TaSi2 (tantalum disilicide) (P3212, #153), neutral O interstitial (O_i), Ta-rich limit, 27-atom supercell; r2SCAN meta-GGA; formation enthalpy: 0.19 eV
Ge3Si3N8 (R3, #146), neutral Si monovacancy (V_Si), 28-atom supercell, referenced to the pure elements; PET-OMat-S (machine-learned potential); formation enthalpy: 9.67 eV
Al3GaO6 (R3, #146), neutral Al-on-Ga antisite (Al_Ga), 40-atom supercell, referenced to the pure elements; r2SCAN meta-GGA (remark: doubtful: it includes the strain energy of another functional's geometry); formation enthalpy: -3.25 eV
MoSi2-type CuHf2, neutral H interstitial (H_i), biaxially strained by -0.8% in the (001) plane, supercell of 27 atoms, copper-rich; rev-vdW-DF2 (remark: doubtful: it includes the strain energy of another functional's geometry); formation enthalpy: -0.30 eV
Mo3NbS8 (Pmm2, #25), neutral Nb-on-Mo antisite (Nb_Mo) (site 2 of 3), 24-atom supercell, referenced to the pure elements; r²SCAN+D3(BJ); formation enthalpy: -0.61 eV
willemite-II Si3N4 (I-43d), neutral H interstitial, 28-atom cell, from the pure elements; DFT (PBEsol); formation enthalpy: 2.94 eV
SnBiSbTe4 (R3m), neutral Sn-on-Bi antisite, 28-atom cell, from the pure elements; r²SCAN+rVV10 (remark: doubtful: it includes the strain energy of another functional's geometry); formation enthalpy: 0.12 eV
rhombohedral germanium(II) telluride, neutral Ge-on-Te antisite (Ge_Te), biaxially strained by +1.6% in the (0001) plane, supercell of 32 atoms, germanium-rich; SCAN (remark: doubtful: it includes the strain energy of another functional's geometry); formation enthalpy: 1.44 eV
BiMnS2Cl (C2/m, #12), neutral Bi-on-Mn antisite (Bi_Mn) (next to 4 Cl and 2 S), 30-atom supercell, referenced to the pure elements; MACE-MPA-0 (machine-learned potential); formation enthalpy: 1.05 eV
CdPd5Se (P4/mmm, #123), neutral Pd monovacancy (V_Pd) (12-fold site), 28-atom supercell, referenced to the pure elements; DFT (PBE); formation enthalpy: 1.29 eV
AlBSb2 (R3m), neutral B vacancy, 28-atom cell, from the pure elements; DFT (PBE) (remark: doubtful: it includes the strain energy of another functional's geometry); formation enthalpy: -1.22 eV
HfZr3O8 (P-42m), neutral Zr interstitial, 24-atom cell, from the pure elements; DFT (PBEsol) (remark: doubtful); formation enthalpy: 2.95 eV
Cd3SSe2 (P3m1), neutral Se vacancy (site 4 of 4), 36-atom cell, from the pure elements; DFT (PBEsol); formation enthalpy: 2.68 eV
ZnS (zinc(II) sulfide) (I-4m2, #119), neutral Zn monovacancy (V_Zn), biaxially strained by -1.5% in the (001) plane, supercell of 32 atoms, zinc-rich; DFT (PBE); formation enthalpy: 4.02 eV
Ga4Te2SeS (P3m1), neutral S vacancy, 32-atom cell, from the pure elements; PBEsol+D3(BJ) (remark: doubtful: it includes the strain energy of another functional's geometry); formation enthalpy: 3.69 eV
AlGa2InO6 (R3, #146), neutral Ga-on-Al antisite (Ga_Al), 40-atom supercell, referenced to the pure elements; MACE-MPA-0 (machine-learned potential); formation enthalpy: 2.96 eV
SnGe7 (P3m1, #156), neutral Ge monovacancy (V_Ge) (site 1 of 7), Sn-rich limit, 32-atom supercell; r2SCAN meta-GGA; formation enthalpy: 2.52 eV
ScCl3 (scandium trichloride) (R-3, #148), neutral Sc monovacancy (V_Sc), biaxially strained by +1.5% in the (0001) plane, supercell of 32 atoms, chlorine-rich; DFT (PBE) (remark: doubtful: it includes the strain energy of another functional's geometry); formation enthalpy: 2.35 eV
NiRuSi (Pm, #6), neutral Si-on-Ru antisite (Si_Ru) (site 1 of 4), 24-atom supercell, referenced to the pure elements; r2SCAN meta-GGA (remark: doubtful: it includes the strain energy of another functional's geometry); formation enthalpy: 0.52 eV
CdNiO2 (R-3m), neutral O vacancy, 32-atom cell, from the pure elements; DFT (PBEsol); formation enthalpy: 2.51 eV
LaCu2Ge2 (I4/mmm), neutral H interstitial, 25-atom cell, from the pure elements; DFT (PBE); formation enthalpy: 0.50 eV
TiS2 (titanium disulphide), neutral Ti monovacancy (V_Ti) in a sheet, Ti-rich limit, 48-atom supercell; MACE-MPA-0+D3(BJ) (machine-learned potential); formation enthalpy: 6.56 eV
Cr2Ti4CN (P-3m1, #164), neutral N monovacancy (V_N), 32-atom supercell, referenced to the pure elements; PET-OMat-S (machine-learned potential); formation enthalpy: 3.73 eV
Ga4P2SbAs (I-4), neutral As vacancy, 40-atom cell, from the pure elements; DFT (PBEsol); formation enthalpy: 3.24 eV